compound, symmetry, case, method, remark, result
Y4CuIn, P21/m, "(001) surface, 8.4 Å film", r2SCAN, -, density of states within about 0.2 eV of the Fermi level 0.816 states/eV per atom
(0001) rhombohedral Fe₄Ni surface, R3̄m, 10.0 Å film, PBEsol, doubtful, density of states within about 0.2 eV of the Fermi level 1.473 states/eV per atom; spin polarisation near the Fermi level -8.84 %; largest spin moment on one atom 1.453 μB
(100) tetragonal YPtAg₂ surface, I4/mmm, 4.0 Å film, HSE06, -, density of states within about 0.2 eV of the Fermi level 0.526 states/eV per atom
PdNi2Al3, P4/mmm, "(110) surface, 6.2 Å film", r2SCAN, -, density of states within about 0.2 eV of the Fermi level 0.444 states/eV per atom
orthorhombic TaNb₂, Cmmm, -, HSE06, -, density of states within about 0.2 eV of the Fermi level 1.182 states/eV per atom
SrAu5Ga, I-4m2, -, TASK, -, density of states within about 0.2 eV of the Fermi level 0.258 states/eV per atom
CoAl12, Im-3, "(001) surface, 3.7 Å film", HSE06, "doubtful: the k-mesh, or the interpolation on it, may be too coarse", density of states within about 0.2 eV of the Fermi level 0.461 states/eV per atom
(101) tetragonal Y₂SiS surface, I4₁/amd, 10.1 Å film, MS-PBEl, -, density of states within about 0.2 eV of the Fermi level 0.224 states/eV per atom
(010) orthorhombic RuCo₅Al₆ surface, Cmmm, 18.1 Å film, BEEF-vdW, -, density of states within about 0.2 eV of the Fermi level 0.478 states/eV per atom
orthorhombic TaNbNi, Fmmm, -, HSE12s, -, density of states within about 0.2 eV of the Fermi level 0.854 states/eV per atom
ZrIn2, -, "(001) film, about 14 Å thick, with Sn for the outermost In", HISS, -, density of states within about 0.2 eV of the Fermi level 0.388 states/eV per atom
(0001) rhombohedral Ag₈Cu surface, R3̄, 6.9 Å film, r²SCAN+SOC, doubtful, density of states within about 0.2 eV of the Fermi level 0.259 states/eV per atom